Relaxed structures from a DFT study of one B atom on free-standing monolayer 1H-MoS2 with O in place of one S of the upper face

They can include metastable forms, forms that only their symmetry keeps from distorting, and reference structures, such as a clean host or a free molecule. Many lattices were held, and may come from another functional. Learned potentials proposed many of the starting structures, and made any amorphous part.

A sheet (1 B, 27 Mo, 1 O and 53 S atoms, net moment 1 μB), relaxed in r2SCAN+rVV10:
82
Lattice="14.2902 8.2505 0 -14.2902 8.2505 0 0 0 17" pbc="T T F"
S -2.197 14.071 6.319
S 0.026 16.464 7.343
S 11.11 8.355 7.418
S 1.608 2.736 7.485
S -4.771 2.776 7.5
S -1.578 2.763 7.462
S -6.349 5.503 7.532
S -3.168 5.504 7.522
S 0.01 5.509 7.514
S 3.177 5.494 7.528
S 6.331 5.492 7.514
S 9.436 5.452 7.451
S -11.11 8.249 7.499
S -7.94 8.242 7.531
S -4.753 8.247 7.535
S 4.759 8.25 7.538
S -1.577 8.252 7.54
S 1.594 8.253 7.543
S 7.923 8.262 7.491
S -9.523 10.99 7.519
S -6.356 10.974 7.511
S -3.13 10.999 7.53
S 0.013 11.005 7.536
S 3.174 10.999 7.547
S 6.347 11.003 7.532
S 1.576 13.726 7.508
S 4.767 13.742 7.527
B -1.311 13.608 7.673
Mo -1.514 0.883 8.949
Mo -3.134 14.66 8.852
Mo 0.01 3.646 9.042
Mo 7.94 6.423 9.046
Mo -12.761 9.128 9
Mo 9.539 9.172 9.031
Mo -4.753 11.908 9.044
Mo 0.041 14.722 9.04
Mo -3.158 3.648 9.057
Mo 3.175 3.646 9.073
Mo -6.346 3.665 9.084
Mo -7.941 6.414 9.091
Mo -4.755 6.409 9.09
Mo -1.578 6.407 9.086
Mo 1.593 6.406 9.09
Mo 4.765 6.409 9.089
Mo -9.539 9.162 9.08
Mo -6.35 9.159 9.089
Mo -3.167 9.167 9.097
Mo 0.009 9.166 9.105
Mo 3.181 9.165 9.105
Mo 6.36 9.165 9.084
Mo -7.934 11.909 9.075
Mo -1.541 11.91 9.114
Mo 1.587 11.922 9.105
Mo 4.765 11.918 9.098
Mo 3.166 14.668 9.068
O -0.013 0.016 10.079
S 11.195 8.196 10.492
S -4.679 13.788 10.524
S -1.584 13.832 10.549
S -1.553 2.665 10.579
S 1.56 2.684 10.602
S -9.541 5.511 10.645
S -6.346 5.494 10.648
S -3.161 5.469 10.636
S 0.005 5.461 10.631
S 3.177 5.475 10.645
S 6.378 5.498 10.63
S 7.98 8.244 10.617
S -11.186 8.257 10.61
S -7.951 8.251 10.647
S -9.528 10.993 10.637
S -6.333 11.009 10.63
S -3.178 11.018 10.646
S 6.362 10.995 10.649
S 9.553 10.976 10.618
S 1.568 13.796 10.646
S -4.76 8.244 10.651
S -1.584 8.239 10.654
S 1.594 8.235 10.659
S 4.779 8.242 10.652
S 0.019 11 10.681
S 3.18 11.006 10.663

A sheet (1 B, 27 Mo, 1 O and 53 S atoms, net moment 1 μB), relaxed in r2SCAN+rVV10:
82
Lattice="14.2902 8.2505 0 -14.2902 8.2505 0 0 0 17" pbc="T T F"
S -1.605 2.805 6.732
S 11.058 8.237 6.732
S -0.022 0.011 6.772
S 1.605 2.702 6.831
S -4.783 2.761 6.789
S 4.759 2.75 6.835
S -9.535 5.505 6.841
S -6.362 5.515 6.818
S -3.185 5.527 6.8
S 0.003 5.501 6.812
S 3.168 5.482 6.834
S 6.34 5.495 6.827
S 1.582 8.25 6.832
S 4.744 8.244 6.827
S 7.911 8.245 6.8
S -7.953 8.265 6.832
S -4.768 8.27 6.826
S -1.589 8.263 6.826
S -6.354 11.006 6.831
S -3.164 11.016 6.833
S -0.002 11.004 6.835
S 3.156 11.005 6.832
S 6.333 11.002 6.818
S -4.763 13.747 6.812
S -1.538 13.758 6.83
S -11.133 8.231 6.869
S 1.595 13.774 6.867
Mo -1.652 0.953 8.219
Mo -3.182 3.678 8.338
Mo 9.514 9.166 8.338
Mo -0.008 3.647 8.352
Mo 3.174 3.648 8.398
Mo -6.357 3.67 8.364
Mo 6.348 3.668 8.394
Mo -7.942 6.423 8.39
Mo -4.765 6.427 8.374
Mo -1.593 6.417 8.37
Mo 1.581 6.41 8.386
Mo 4.754 6.411 8.389
Mo 7.937 6.42 8.37
Mo 11.127 6.433 8.351
Mo -12.76 9.11 8.378
Mo -9.54 9.179 8.379
Mo -6.357 9.175 8.391
Mo -3.176 9.178 8.388
Mo -0.003 9.169 8.394
Mo 3.166 9.167 8.392
Mo 6.342 9.163 8.374
Mo -4.761 11.927 8.385
Mo -1.572 11.927 8.397
Mo 1.571 11.922 8.379
Mo 4.757 11.916 8.39
Mo 0.02 14.742 8.377
Mo 3.203 14.65 8.455
S -4.757 2.746 9.902
S -1.591 2.697 9.874
S 1.542 2.703 9.925
S -6.342 5.499 9.934
S -3.177 5.491 9.922
S -0.013 5.475 9.924
S 3.163 5.489 9.949
S 6.355 5.509 9.943
S 9.543 5.524 9.924
S -1.595 8.243 9.943
S 1.581 8.241 9.949
S 4.76 8.249 9.944
S -7.951 8.259 9.948
S -4.764 8.254 9.943
S 7.947 8.255 9.923
S 11.158 8.278 9.874
S -6.346 11.011 9.949
S -3.172 11.017 9.948
S 3.162 11.006 9.948
S 6.357 10.993 9.934
S -1.571 13.812 9.923
O 0.303 16.32 9.888
S 4.76 2.749 9.96
S -9.475 5.471 9.966
S -0.001 11.004 9.959
S -11.142 8.194 10.162
S 1.622 13.797 10.162
B 1.422 15.676 10.268

A sheet (1 B, 27 Mo, 1 O and 53 S atoms, net moment 1 μB), relaxed in r2SCAN+rVV10:
82
Lattice="14.2902 8.2505 0 -14.2902 8.2505 0 0 0 17" pbc="T T F"
S 0.001 0.013 6.716
B -0.001 1.854 6.827
S -1.608 2.707 6.855
S 1.609 2.705 6.853
S -0.002 5.516 7.12
S -11.066 8.238 7.086
S 11.065 8.24 7.088
S -0.001 10.993 7.15
S -4.775 13.743 7.141
S -1.567 13.75 7.119
S 1.563 13.749 7.118
S 4.773 13.741 7.141
S -4.771 2.762 7.155
S 4.769 2.763 7.153
S -6.351 5.501 7.165
S -3.188 5.493 7.159
S 3.186 5.494 7.157
S 6.35 5.503 7.164
S -7.928 8.252 7.154
S -4.763 8.252 7.17
S -1.593 8.252 7.159
S 1.59 8.252 7.158
S 4.761 8.252 7.169
S 7.927 8.253 7.155
S -6.349 10.999 7.164
S -3.172 11.001 7.158
S 3.169 11 7.157
S 6.347 10.999 7.164
Mo -0.004 3.638 8.621
Mo -12.724 9.14 8.55
Mo 12.723 9.143 8.552
Mo -0.001 14.75 8.647
Mo -3.182 3.661 8.734
Mo 3.178 3.661 8.731
Mo 6.353 3.668 8.721
Mo -11.13 6.427 8.664
Mo -7.945 6.419 8.714
Mo -4.764 6.415 8.726
Mo -1.59 6.405 8.703
Mo 1.588 6.405 8.701
Mo 4.762 6.414 8.724
Mo 7.943 6.419 8.714
Mo 11.127 6.428 8.665
Mo -9.539 9.168 8.691
Mo -6.354 9.169 8.725
Mo -3.172 9.171 8.724
Mo -0.001 9.166 8.716
Mo 3.17 9.171 8.723
Mo 6.351 9.169 8.725
Mo 9.537 9.168 8.693
Mo -4.756 11.922 8.716
Mo -1.576 11.932 8.702
Mo 1.574 11.933 8.701
Mo 4.753 11.922 8.715
Mo 7.935 11.917 8.722
O -0.001 0.042 9.619
S -1.55 2.671 10.188
S 1.546 2.669 10.185
S -0.001 5.442 10.229
S -11.194 8.261 10.201
S 11.192 8.262 10.202
S -1.548 13.818 10.231
S 1.546 13.818 10.23
S -9.56 5.52 10.256
S -6.36 5.502 10.281
S -3.167 5.49 10.28
S 3.164 5.489 10.278
S 6.357 5.503 10.28
S 9.558 5.52 10.256
S -1.584 8.236 10.274
S 1.581 8.235 10.273
S -7.964 8.255 10.27
S -4.763 8.252 10.284
S 4.76 8.251 10.283
S 7.961 8.254 10.271
S -9.537 10.991 10.274
S -6.346 11.007 10.28
S -3.159 11.02 10.274
S -0.001 11.013 10.267
S 3.156 11.019 10.273
S 6.342 11.007 10.281
S 9.533 10.991 10.277

A sheet (1 B, 27 Mo, 1 O and 53 S atoms, net moment 1 μB), relaxed in r2SCAN+rVV10:
82
Lattice="14.2902 8.2505 0 -14.2902 8.2505 0 0 0 17" pbc="T T F"
S -0.022 0.209 6.785
S 1.578 2.998 6.872
S -1.629 2.832 6.967
S 9.433 5.445 7.014
S -6.32 5.462 7.04
S -3.199 5.516 7.024
S 6.311 5.472 7.038
S -0.036 5.611 6.991
S 3.172 5.562 7.02
S -11.272 8.167 7.038
S -8.002 8.217 7.035
S -4.822 8.229 7.038
S 4.776 8.239 7.042
S 7.948 8.21 7.04
S 11.13 8.242 7.014
S -1.637 8.274 7.027
S 1.573 8.282 7.034
S 6.404 10.927 7.038
S -9.574 10.965 7.018
S -6.414 10.961 7.036
S -3.251 10.951 7.026
S -0.012 10.989 7.023
S 3.218 10.952 7.035
S 9.528 10.969 7.03
S 1.76 13.621 6.954
S 4.931 13.618 6.962
S -1.699 13.696 7.017
Mo 1.456 1.271 8.439
Mo -1.545 1.003 8.49
Mo -0.024 3.777 8.524
B -0.746 14.117 8.521
Mo 1.072 15.336 8.465
Mo 6.291 3.631 8.591
Mo -3.186 3.677 8.575
Mo 3.144 3.717 8.557
Mo -7.909 6.368 8.596
Mo -4.772 6.403 8.601
Mo 4.75 6.419 8.6
Mo 7.902 6.377 8.599
Mo 11.005 6.359 8.564
Mo -1.621 6.451 8.582
Mo 1.564 6.455 8.58
Mo -9.62 9.127 8.565
Mo -6.418 9.134 8.598
Mo -3.238 9.146 8.597
Mo 6.377 9.121 8.61
Mo 9.547 9.135 8.588
Mo -0.04 9.175 8.589
Mo 3.188 9.151 8.602
Mo 1.604 11.835 8.58
Mo 4.84 11.847 8.6
Mo -4.828 11.879 8.594
Mo -1.66 11.853 8.577
Mo 7.965 11.875 8.604
Mo 3.413 14.426 8.56
O 0.007 0.268 9.567
S -11.373 8.174 9.997
S 4.681 2.701 10.126
S -1.565 2.771 10.099
S 1.524 2.886 10.144
S 3.149 5.524 10.143
S -0.032 5.554 10.133
S -8.032 8.227 10.14
S 11.219 8.241 10.087
S 1.562 8.266 10.149
S -0.014 11.001 10.144
S -1.64 13.747 10.075
S 1.686 13.689 10.133
S -6.325 5.466 10.164
S -3.18 5.496 10.152
S 6.31 5.462 10.158
S -4.821 8.231 10.162
S 4.768 8.233 10.17
S 7.97 8.209 10.163
S -1.629 8.263 10.155
S 6.402 10.935 10.176
S -6.418 10.965 10.155
S -3.236 10.966 10.157
S 3.198 10.969 10.156
S 9.558 10.964 10.151
S 4.893 13.642 10.215
S -4.824 13.708 10.159
